Simulation summary

a Hf6In2N(0001) slab in P-3m1, no. 164 (15.3 Å slab) was studied in HSE06 hybrid DFT, where its vacuum work function equals 4.27 eV.

a RbCo2Se2(101) slab in I4/mmm, no. 139 (7.4 Å slab) was studied in PET-OMat-S (machine-learned potential), where its E_surf equals 0.37 J/m^2.